DFT results

[PET-OMAD-S (machine-learned potential)] Al3Au2Ba (P6/mmm): V/N = 20.6 Å^3/atom